First-principles data

We ran PBEsol on TaVMnOs (I4/mmm, no. 139) and found that its electronic density of states near the Fermi level (within about 0.4 eV) is 1.067 states/eV per atom and its formation energy referenced to the P4/mmm phases of Ta2MnOs and V2MnOs is 39.70 meV/atom.